Computed values

Ga$_2$O$_3$ (gallium oxide) (C2/m), prototype: β-Ga2O3, cell: b < c < a, beta = 104°, compression ∥ [010], other σ$_{ij}$ = 0 by r²SCAN (remark: on a k-mesh that may miss the band edges) -> computed bandgap under a compressive strain of 10% 3.03 eV
gas-phase pre-insertion complex of SiH$_3$CH$_3$ and SiH$_2$ leading to CH$_3$SiH$_2$SiH$_3$, singlet spin state by ωB97X-D3(BJ) -> ΔS with respect to the free reactants at 298 K and 1 bar -126.4 J/(mol K), Hirshfeld group charge Q of the atoms originating from the first reactant 0.14 e
zinc replacing one aluminum atom in the outermost layer of the (110) surface of NiAl terminated by aluminum and nickel by rev-vdW-DF2 -> perpendicular height of zinc measured from the outermost atoms of the clean surface 0.03 angstrom, displacement Δr of Zn from its nominal lattice site 0.03 angstrom, shortest d(Zn–Ni) 2.54 angstrom, shortest d(Zn–Al) 2.87 angstrom, Bader effective charge of Zn 0.13 e, maximum displacement of the host atoms 0.04 angstrom
solid Ca(C9H10BN6)2 (C9H10BN6 has SMILES c1cnn([BH-](n2cccn2)n2cccn2)c1), molecular crystal, space group P21/c, 4 formula units per primitive cell, hypothetical packing copied from the Sr analogue by rev-vdW-DF2 -> mean Ca-N bond length 2.467 angstrom, nearest N–H distance between neighboring molecules 2.48 angstrom, nearest C–H distance between neighboring molecules 2.61 angstrom, nearest C–C distance between neighbouring molecules 3.28 angstrom